Calculated properties

Crystal & System & Theory & max. Mo restoring force [eV/Å] & Height gained by the molybdenum atom at the force maximum [Å] & θ$_{exit}$ (from the surface normal, as the Mo comes clear) [deg] & Lateral kinetic energy of the Mo atom as it clears the surface [eV] & Total kinetic energy of the slab atoms at the moment the Mo comes clear [eV] & Largest displacement of any substrate atom when the molybdenum atom breaks free of the surface [Å] \\
\hline
H/Mo(110) at a coverage of 21.5 atoms/nm² & recoil ejection of Mo from the surface, out-of-plane outward kick to Mo, recoil energy 10.13 eV, surface bonds 10 Mo-Mo and 4 Mo-H, 1.17 Å below the highest atom, 0.84 nm² cell, T 0 K, one MD run & r2SCAN molecular dynamics & 3.72 & 2.95 & 1 & 0.00 & 0.56 & 1.50 \\